compound	case	method	remark	most negative thermodynamically stable charge state [e]
baddeleyite-type HfO₂	Ba at the Hf position neighboring Ba at the Hf position	HSE	shallow levels aren't counted	-4